H$_3$PS$_4$ (Cm, No. 8) / rev-vdW-DF2 / directionally averaged hole effective mass (harmonic mean): 1.430 mₑ
wurtzite-stannite copper zinc germanium sulfide, uniaxial strain ∥ [010]: +1.6% / DFT-PBEsol / electron effective mass: 0.13 mₑ
Al$_8$N$_2$P$_4$SbAs (Fmm2, No. 42), uniaxial strain ∥ [001]: +3% / PET-OMat-S (machine-learned potential) / strain energy E$_s$: 3.613 meV/atom / σ (uniaxial, tension positive): 1.991 GPa
WMnGaC (P$\bar{6}$m2, No. 187) / PET-OMat-S (machine-learned potential) / formation energy per atom: -0.07 eV atom⁻¹